La2O3 (amorphous), one He atom, lowest-energy interstitial site of one cell, centre 2.68 Å from the nearest pristine host atom, shortest contact with the host He···O 2.75 Å, static configuration; r2SCAN+rVV10 (remark: a learned potential made the glass); harmonic vibrational frequency of the guest's highest mode with the glass atoms frozen 260 1/cm; harmonic wavenumber ν̃ of the 2nd highest guest mode in a rigid glass matrix 190 1/cm; harmonic vibrational frequency of the guest's 3rd highest mode with the glass atoms frozen 140 1/cm
hydrogenated amorphous silicon carbonitride (SiCN:H) with 39% H (modelled as Si36N22C28H54), one CO2 molecule, at one cell's bottleneck, in a ring of 14 Si, 8 C and 6 N atoms, centred 1.98 Å from the nearest atom of the undisturbed glass, closest contact O to H 2.27 Å, at the transition state; r2SCAN+rVV10 (remark: the glass is a bond-switching model; for the intact gas, which may also react with the glass); 7th highest harmonic frequency from the guest-only partial Hessian 130 1/cm; 8th highest harmonic frequency from the guest-only partial Hessian 50 1/cm
amorphous GeSe2, one Xe atom, at one cell's lowest site, centred 1.84 Å from the nearest atom of the undisturbed glass, closest contact Xe to Se 3.60 Å, at rest; r2SCAN+rVV10 (remark: a learned potential made the glass; counted from a lower form of the glass); harmonic vibrational frequency of the guest's highest mode with the glass atoms frozen 60 1/cm; harmonic wavenumber ν̃ of the 2nd highest guest mode in a rigid glass matrix 40 1/cm; harmonic vibrational frequency of the guest's 3rd highest mode with the glass atoms frozen 30 1/cm
MgSiO3 (amorphous), one He atom, lowest-energy interstitial site of one cell, centre 2.64 Å from the nearest pristine host atom, shortest contact with the host He···O 2.67 Å, static configuration; r2SCAN+rVV10 (remark: a learned potential made the glass); harmonic vibrational frequency of the guest's highest mode with the glass atoms frozen 270 1/cm; harmonic wavenumber ν̃ of the 2nd highest guest mode in a rigid glass matrix 170 1/cm; harmonic vibrational frequency of the guest's 3rd highest mode with the glass atoms frozen 170 1/cm